Computed values

- GaCr2C (#194): DFT (PBEsol) V/N 10.8 Å^3/atom
- Sn3HgCs2Se8 (#19): AM05 formation energy -0.61 eV atom⁻¹
- InYO3 (#185): DFT (PBEsol) length of lattice vector a 6.270 Å, c lattice constant 12.221 Å; vs measured: a = 6.26, c = 12.249 Å (hexagonal YMnO3 type)
- hexagonal WC (P-6m2): HSE06, corrected for spin-orbit coupling formation energy -0.16 eV atom⁻¹; vs measured: formation enthalpy = -40.166 kJ/mol (298 K)